DFT results

According to LDA, Co1 Ge1 [Pnma] (same cell size and shape as CoSi) has a magnetic moment per atom of 0.00 Bohr magnetons per atom. According to LDA, Mg2CdZnTe4 [Pmm2] has a heat of formation of -0.54 eV atom⁻¹.